First-principles data

When interstitial Pt in Mg3CdTe4 (P-43m) (an ordered alloy) is calculated with r2SCAN+rVV10, the closest platinum–tellurium distance, charge state +1 is 2.55 Å, the closest platinum–magnesium distance, charge state 0 is 2.71 Å, the closest platinum–magnesium distance, charge state -1 is 2.59 Å and the closest platinum–magnesium distance, charge state -2 is 2.74 Å.